Calculated properties

1. IrPt2Zn [P4/mmm]: GGA-PBEsol single-crystal elastic constant C13 214.9 GPa, single-crystal elastic constant C33 363.4 GPa, single-crystal elastic constant C44 130.9 GPa, direction-averaged Drude plasma frequency 6.319 eV, intraband plasma frequency ω_p (E ∥ ab) 6.307 eV, c-axis unscreened plasma energy 6.342 eV
2. YAuSe2 [C2/m]: GW (G0W0 from PBEsol) theoretical bandgap energy 2.37 eV
3. BaPdSiGe2 [I4mm], +2% biaxial strain in the (100) plane: DFT-LDA mean atomic volume 20.5 Å³/atom
4. ordered CuIn0.5Ga0.5S2 [I-4], +3.6% [001]/[110] shear strain: GGA-PBEsol (remark: without LO-TO splitting) highest-frequency Γ mode without LO–TO splitting 341 cm⁻¹
5. ordered In0.25Ga0.75Te0.75S0.25 [P3m1], at 0.5 GPa: r²SCAN+D3(BJ) mean atomic volume 28.9 Å³/atom
6. SrPb3S4 [Pm-3m]: GGA-PBEsol mean atomic volume 25.9 Å³/atom
7. WNi3Zn2 [P4/mmm]: HSE06 hybrid DFT bulk modulus B 185 GPa
8. 2H-YCuO2 [P63/mmc], +3.6% [11-20]/[1-100] shear strain: r2SCAN meta-GGA mean nearest-neighbour distance 1.923 Å, shortest Y nearest-neighbour distance 2.267 Å, maximum distance from Y to its first-shell neighbors 2.299 Å
9. ZnGa2STe3 [P1]: MS-B86bl direction-averaged hole mass m_h (harmonic mean) 0.301 mₑ
10. ordered Al0.5In0.5Sc [Pmmm]: r2SCAN meta-GGA mean atomic volume 20.8 Å³/atom
11. ZrPd3Au2 [Cmmm], -1% isotropic strain within the (001) plane: GGA-PBEsol frequency of the lowest Γ-point optical mode (negative values denote imaginary frequencies) 87.20 cm⁻¹
12. Be3N2 [P63/mmc]: PBEsol+D3(BJ) ΔE_f -1.13 eV atom⁻¹ [experiment: formation enthalpy = -136.5 kcal/mol, or -1.184 eV/atom (β, hexagonal, 298 K)]